formula  space group  system  theory  result
CFN  Pmmn, #59  -  r2SCAN+D3(BJ)  effective mass of electrons 0.71 m0
Ba3FeSn2O9  P-3m1, #164  uniaxial [11-20] strain of +0.8%  GGA-PBEsol  calculated band gap 0.0 eV
Sc3Pd2Ga4  P-6  -  PET-OMAD-S (machine-learned potential)  formation energy per atom -0.8 eV/atom
VNi7  Fm-3m  -  MACE-MPA-0 (machine-learned potential)  incompressibility 217 GPa